First-principles data

MoO₃ (P4̄2₁m)
functional: TASK
photon energy at which the absorption coefficient reaches 10 μm⁻¹: 3.125 eV
R(589 nm): 19.34 %
refractive index n (λ = 589 nm): 2.570
k (589 nm): 0.006
refractive index n (λ = 193 nm): 1.356
k (193 nm): 0.995
experiment: MoO3 (Pnma): refractive index 2.3

PdMo₃ (Pm3̄n), lattice fixed to that of Nb₃Pd
functional: r²SCAN
Poisson's ratio (Voigt–Reuss–Hill average): 0.362
polycrystalline longitudinal elastic wave velocity v_l: 4.640 km/s
polycrystalline transverse sound velocity: 2.160 km/s
Debye temperature from elastic wave velocities: 279.9 K